Computed values

Y4RhBi in P21/m; r²SCAN; average atomic basin volume of yttrium from Bader analysis 21.3 Å³; average atomic basin volume of rhodium from Bader analysis 37.9 Å³; average atomic basin volume of bismuth from Bader analysis 46.3 Å³